First-principles data

r2SCAN+rVV10 run on shorted metal-ferroelectric-metal structure of Pca2_1 Hf0.5Zr0.5O2(111) with Ru(0001) as top and bottom electrodes, 6 cation planes thick, ordered alloy, hcp Ru strained to fit the film, abrupt single-domain model, polarization counted from cubic fluorite, with Si in place of all the outermost cations at its top interface, polarized toward the top interface (remark: not checked against measurements; the film became distorted at an interface) finished: shift in the top-electrode electron injection barrier, referenced to the stoichiometric interface = 0.30 eV
LDA on r2SCAN+rVV10 geometries run on Pt(111)/wz-Al0.67Sc0.33N(0001)/Pt(111) heterostructure under short-circuit conditions, 8 cation planes thick, ordered alloy with zigzag chains of the rarer cation, fcc Pt strained to fit the film, abrupt single-domain model, with 1/3 N added for each outermost cation at its top interface, polarized away from the top interface (remark: not checked against measurements) finished: shift in the top-electrode electron injection barrier, referenced to the stoichiometric interface = 0.35 eV
r2SCAN+rVV10 run on shorted metal-ferroelectric-metal structure of Pca2_1 Hf0.5Zr0.5O2(001) with Mo(110) as top and bottom electrodes, 8 cation planes thick, ordered alloy, bcc Mo strained to fit the film, abrupt single-domain model, polarization counted from cubic fluorite, with 1/2 O removed for each outermost cation at its top interface, polarized away from the top interface (remark: not checked against measurements) finished: shift in the top-electrode electron injection barrier, referenced to the stoichiometric interface = -0.14 eV
RPBE on r2SCAN+rVV10 geometries run on P4mm BaTiO3(001) slab between two RuO2-terminated SrRuO3(001) electrodes held at the same potential, 17 cation planes thick, ending in BaO, cubic perovskite SrRuO3 strained to fit the film, abrupt single-domain model, with Ca in place of all the outermost cations at its top interface, polarized away from the top interface (remark: not checked against measurements; sensitive to spin; a band edge is near the Fermi level in r2SCAN+rVV10, so carriers may spill into the film; sensitive to spin in the reference capacitor) finished: shift in the top-electrode electron injection barrier, referenced to the stoichiometric interface = 0.01 eV
r2SCAN+rVV10 run on a shorted capacitor of wurtzite Al0.67Sc0.33N (0001) between Al(111) electrodes, 8 cation planes thick, ordered alloy with zigzag chains of the rarer cation, fcc Al strained to fit the film, abrupt single-domain model, with 1 N removed and 1 O added for each outermost cation at its top interface, polarized away from the top interface (remark: not checked against measurements; an electrode reconstructed in the reference capacitor) finished: shift in the top-electrode electron injection barrier, referenced to the stoichiometric interface = -0.35 eV
r2SCAN+rVV10 run on (001)-oriented polar orthorhombic Hf0.5Zr0.5O2 (space group Pca2_1) between short-circuited titanium-terminated TiN(111) electrodes, thickness 8 cation planes, ordered alloy, NaCl-type TiN strained to the film, abrupt single-domain model, cubic fluorite as the polarization reference, top interface with 1/2 additional F per outermost cation, polarization up (toward the top) (remark: not checked against measurements; sensitive to spin; the reference film became distorted at an interface) finished: shift in the top-electrode electron injection barrier, referenced to the stoichiometric interface = 0.24 eV
LDA on r2SCAN+rVV10 geometries run on shorted metal-ferroelectric-metal structure of Pca2_1 Hf0.5Zr0.5O2(001) with W(110) as top and bottom electrodes, film: ordered alloy of 8 cation planes, electrodes: bcc W strained to the film, interfaces: abrupt, single domain, P reference: cubic fluorite, added F at top interface: 1/2 per outermost cation, P direction: away from top interface (remark: not checked against measurements) finished: shift in the top-electrode electron injection barrier, referenced to the stoichiometric interface = -0.16 eV
TASK on r2SCAN+rVV10 geometries run on P4mm PbTiO3(001) slab between two SrO-terminated SrRuO3(001) electrodes held at the same potential, 17 cation planes thick, ending in TiO2, cubic perovskite SrRuO3 strained to fit the film, abrupt single-domain model, with Al in place of all the outermost cations at its top interface, polarized toward the top interface (remark: not checked against measurements; carriers spilled into the film in r2SCAN+rVV10, so barriers and fields reflect a pinned band edge, not the interface; sensitive to spin in the reference capacitor; carriers spilled into the film in r2SCAN+rVV10, so barriers and fields reflect a pinned band edge, not the interface in the reference capacitor) finished: shift in the top-electrode electron injection barrier, referenced to the stoichiometric interface = 1.22 eV